First-principles data

Formula	Space group	Case	Functional	Remark	Result
polar orthorhombic (Pca21) Hf0.5Zr0.5O2 with Al on 6.25% of the cation sites, Si on 3.12% of the cation sites and compensating vacancies on 1.56% of the O sites	-	stress-free, one quasi-random Zr15Hf14Al2SiO63 cell, uniform polarization reversal with oxygen crossing the cation planes, through Pbcm	DFT-r2SCAN	the same calculation in r2SCAN+rVV10 missed its lab check; the polar phase is strongly distorted; real films switch at far lower fields	theoretical intrinsic coercivity from the steepest slope of the polarization-reversal path, forward 15.0 MV/cm; intrinsic Ec from the steepest slope of the path (backward) 36.2 MV/cm
substrate-free ZrO2 film 5 cation layers thick, cut parallel to the (101) plane of the tetragonal P42/nmc crystal	-	ε∥ = +3% (biaxial), both faces clean, (hkl) in the 3.6 × 3.6 × 5.2 Å setting	r²SCAN+rVV10	not checked against measurements; it may have no barrier to the lower form; only metastable	surface stress σs parallel to the 7.41 Å side of the cell (+ tensile, − compressive) 2.67 N/m; surface stress σs perpendicular to the 7.41 Å cell vector (negative if compressive) 2.68 N/m; magnitude of the surface shear stress along the 7.41 Å cell edge 1.04 N/m
the reaction MoNI2* → MoNI* + I* on Mo/N-terminated β-Mo2N(001)	-	-	harmonic transition-state theory on RPBE//rev-vdW-DF2	the saddle has no imaginary mode on a rigid slab	log10 k_fwd (s⁻¹) at 200 °C 11.9; log10 k_fwd (s⁻¹) at 300 °C 12.0; log10 k_fwd (s⁻¹) at 400 °C 12.0; log₁₀(k_−1/s⁻¹), reverse step, per site with θ = 1 for each reacting adsorbate, T = 300 °C 5.5
reaction Ta(N(CH3)2)5(NH2)* → Ta(N(CH3)2)5(NH)* + H* on N-terminated ε-TaN(10-11)	-	-	harmonic transition-state theory on r²SCAN+rVV10//rev-vdW-DF2	the same calculation in rev-vdW-DF2 missed its lab check on barriers	log10 k_fwd (s⁻¹) at 200 °C 3.6; log10 k_fwd (s⁻¹) at 300 °C 5.1; log10 k_fwd (s⁻¹) at 400 °C 6.2; log₁₀(k_−1/s⁻¹), reverse step, per site with θ = 1 for each reacting adsorbate, T = 300 °C -7.2
4H-SiC(0001), with one H on each top Si atom, after replacing 3.1 H per nm² by F	-	0.98 nm² cell	r²SCAN+rVV10	on the hexagonally stacked one of this polytype's two terraces	N_broken (back bonds, per cell) 0.0
amorphous TiO2 with 4.1 OH per nm²	-	reaction O-H* + MoO2Cl2 → O-MoO2Cl* + HCl at a full inhibitor layer of butanethiol (bound by BuSH + OH* → C4H9S* + H2O; 2.7 per nm²), 1.46 nm² cell, gas at 10 Pa	transition-state theory on r²SCAN+rVV10	not checked against measurements; an unconfirmed saddle; one patch of a glass that a learned potential made; with estimated vibrations	Arrhenius Ea of the reaction from the adsorbed state at 400 °C 0.72 eV; log10 of the forward prefactor in s⁻¹ at 400 °C, with the adsorbed state as the initial state 13.2; log10 k_fwd (k_fwd in s⁻¹, adsorbed reactant) at 400 °C 7.8; log10 of the backward rate constant (s⁻¹) at 400 °C 12.7; log10 of the fraction of impinging molecules that react at 400 °C -0.5
the reaction chain-C6* → CCCCC* + C* on Mo(110)	-	chain-C6: a chain of bare carbon atoms	rev-vdW-DF2	-	d(C–C) at the saddle point for the bond being cleaved 1.94 Å; magnitude of the imaginary vibrational wavenumber at the saddle point, slab kept rigid 443 cm⁻¹; net atomic Bader charges summed over the adsorbate in the transition state -3.42 e; ZPE difference between transition state and initial state -0.09 eV
amorphous gallium zinc oxide (Ga:Zn = 2:1 in atomic ratio) with interstitial oxygen	-	site giving a peroxo group in the 0 state, bound through one O to two Ga at 2.04 and 2.21 Å and through the other to Zn at 1.94 Å and Ga at 2.03 Å	HSE06 (relaxed in HSE06)	a learned potential made the glass; not checked against measurements, and a related check on crystals missed; the RPA puts such levels lower in energy; one site in one model	transition level ε(2-/0) measured down from the CBM 1.75 eV
Ir3Ge7-type trimolybdenum heptaantimonide	-	r²SCAN geometry	r²SCAN with spin–orbit coupling	-	G/A (ballistic) across (001) 0.282 ×10¹⁵ S/m²; G/A (ballistic) across (110) 0.294 ×10¹⁵ S/m²; G/A (ballistic) across (111) 0.301 ×10¹⁵ S/m²
AlMe3 adsorbed on hydroxylated hexagonal La2O3(0001), with 10.0 OH per nm²	-	molecularly adsorbed at 0.83 per nm²	RPBE-D3//r²SCAN+rVV10	not checked against measurements; one of several forms of this termination; counts from the monomer, though the vapour can be largely dimers; the surface is metastable, as it has a lower form; a bond of the surface opens	electronic adsorption energy ΔE_ads, exothermic negative -1.80 eV
gaseous W(PF3)2	-	name: bis(trifluorophosphine)tungsten	B2GP-PLYP-D3(BJ)//ωB97X-D3(BJ)	not checked against measurements; a ground state's spin is unsure	IP_ad 7.25 eV
Zr2Al2O7 in non-crystalline form	-	reaction Al-O + HF → Al-F + H-O of one molecule with one Al-O bond, for cleavage of an individual 1.75 Å Al–O bond chosen for a low-lying transition state, target Al bearing 4 O, departing O shared by 2 Al and 1 Zr at 108° and 112° to that bond	PBE0-D3(BJ) on r²SCAN+rVV10 geometries	a learned potential made the glass	calculated electronic gap of the cell at k = 0 before the gas molecule enters 6.10 eV
HfSiO4 (hafnium(IV) silicate)	I41/amd	interstitial H next to interstitial H, charge -2, C2 symmetry, local vibrational mode: the 3rd highest of 4, shared by the defect's H and H	DFT-r2SCAN	-	fraction of the mode's kinetic energy on one of the two H atoms of the defect 0.51; mode kinetic energy fraction on the second of the defect's two H atoms 0.45; vibration angle from the c-axis for one of the two defect H atoms 26 deg
gaseous [(LiBr)2]⁻	-	doublet, rearranged, anion of: lithium bromide dimer	ωB97X-D3(BJ)	-	least positive Hirshfeld partial charge among the lithium atoms -0.24 e; most positive Hirshfeld charge on a single Li atom 0.26 e; least positive Hirshfeld partial charge among the bromine atoms -0.59 e; most positive Hirshfeld charge on a single Br atom -0.43 e; minimum Hirshfeld spin population on any Li atom 0.04; maximum Hirshfeld Nα − Nβ on one Li atom 0.93
TiC	Fm-3m	Zn on Ti's site, rich limits set by the pure elements or spontaneous vacancies, ignoring other compounds	PBEsol on r²SCAN geometries	not checked against measurements	solution energy of Zn under Ti-rich conditions, relative to bulk Zn 5.25 eV; solution energy of Zn under C-rich conditions, relative to bulk Zn 4.58 eV
clean Ir(111)	-	C atom (in C3H9Si; bonded to 3 H and Si; one of 3 alike) of reacted SiMe3Cl (split into C3H9Si (on Ir) and Cl (on Ir)), adsorbed at an areal density of 0.98/nm²	RPBE ΔSCF on r²SCAN+rVV10 geometries	not checked against measurements; other products may be lower	work-function-corrected C 1s BE shift (adsorbate-free surface Φ added) relative to C bonded to 3 H and Si in gas-phase TMSCl -1.79 eV
gas-phase abstraction Ru(chd)(CO)3 + H → Ru(cyclo[CH2CHCHCHCHCH])(CO)3 + H2	-	chd: 1,3-cyclohexadiene	transition-state theory with Eckart tunneling on ωB97M-V//ωB97X-D3(BJ)	not checked against measurements	base-10 logarithm of the limiting high-pressure rate constant k∞ in cm³ molecule⁻¹ s⁻¹ at 100 °C -12.7; base-10 logarithm of the limiting high-pressure rate constant k∞ in cm³ molecule⁻¹ s⁻¹ at 200 °C -12.2; base-10 logarithm of the limiting high-pressure rate constant k∞ in cm³ molecule⁻¹ s⁻¹ at 300 °C -11.9; base-10 logarithm of the limiting high-pressure rate constant k∞ in cm³ molecule⁻¹ s⁻¹ at 400 °C -11.6
amorphous Si2N2O with surface concentrations [NH2] = 1.7 nm⁻², [OH] = 3.4 nm⁻² and [NH] = 3.4 nm⁻²	-	etch step (*NH)(*O)SiF2 + H2O(g) → (*NH)SiF2(OH) + *OH (H2O breaking the Si-O back bond; once the site has reacted with 1 HF), at the Si that starts bonded to F at 1.58, F at 1.60, O at 1.62 and N at 1.68 Å, whose 1.62 Å bond breaks, 1.18 nm² cell	rev-vdW-DF2//r²SCAN+rVV10	not checked against measurements; its edge-sharing tetrahedra may be unusually reactive; one patch of a glass that a learned potential made; one site of one small amorphous model; the surface is metastable, as it has a lower form	energy of reaction (infinitely separated reactants to product) 0.08 eV
nitrogen outdiffusion at the rhodium (111) surface	-	1.8 N atoms/nm², from the most stable subsurface site within 2.15 Å of the surface to the most stable surface site	RPBE + harmonic transition-state theory on rescaled rev-vdW-DF2 geometries and vibrations	-	decimal logarithm of the rate constant k in reciprocal seconds at 200 °C 12.6; decimal logarithm of the rate constant k in reciprocal seconds at 300 °C 12.7; decimal logarithm of the rate constant k in reciprocal seconds at 400 °C 12.8
gas-phase reaction Ru(EtCp)(dmpd) + H2O → Ru(EtCp)(OH) + Hdmpd	-	dmpd: 2,4-dimethylpentadienyl	transition-state theory on PBE0-D3(BJ)	not checked against measurements; the saddle lies below the separated products; the barrier from the reactants' complex may be much higher	log10 of the reaction frequency per molecule (s⁻¹) in 100 Pa of co-reactant at 200 °C -10.1; log10 of the reaction frequency per molecule (s⁻¹) in 100 Pa of co-reactant at 300 °C -6.5; log10 of the reaction frequency per molecule (s⁻¹) in 100 Pa of co-reactant at 400 °C -4.5
clean TiN (100) facet	-	reaction [C4H9S]* + RuCp2 → C5H5* + [C4H9S]Ru(C5H5) (RuCp2 = bis(cyclopentadienyl)ruthenium) at a full inhibitor layer of butanethiol (bound by BuSH → C4H9S* + ½ H2; 5.6 per nm²), less one molecule per cell,, 1.78 nm² periodic slab, gas held at 10 Pa	transition-state theory on optB88-vdW//r²SCAN+rVV10	not checked against measurements; from a constrained structure, not a true saddle; the final products' energy is unknown; the reference layer relaxed to a lower form; with estimated vibrations	log10 of the net rate per site in s⁻¹ at 150 °C, ignoring competing reactions -45.6; log10 of the net rate per site in s⁻¹ at 250 °C, ignoring competing reactions -36.8; log10 of the net rate per site in s⁻¹ at 350 °C, ignoring competing reactions -30.8
gas-phase reaction CoCl → Co + Cl	-	-	PBE0-D3(BJ)	-	length of the Co-Cl bond to the dissociating ligand before dissociation 2.074 Å; total Wiberg-Mayer bond order to the leaving ligand 0.76; relaxed force constant of the dissociating bond 228 N/m; Bader fragment charge of the leaving ligand before dissociation -0.59 e; bond snapping energy (electronic, unrelaxed fragments) 355 kJ mol⁻¹
LaPd	Cmcm	-	r²SCAN with spin–orbit coupling	not checked against measurements	(ρ₀λ)_a, constant mean free path 13.0 ×10⁻¹⁶ Ω m²; product of bulk resistivity and electron mean free path for current along b, with constant mean free path 17.0 ×10⁻¹⁶ Ω m²; (ρ₀λ)_c, constant mean free path 9.37 ×10⁻¹⁶ Ω m²; orientation-averaged ρ₀λ figure of merit in the constant-mean-free-path approximation 12.4 ×10⁻¹⁶ Ω m²
the gas-phase reaction TiF4(OH2) → TiF4 + H2O	-	-	PBE0-D3(BJ)	not checked against measurements	bond dissociation energy at 298 K (as an enthalpy) 43.4 kJ mol⁻¹; reaction entropy change at 298 K, 1 bar 117 J/(mol K)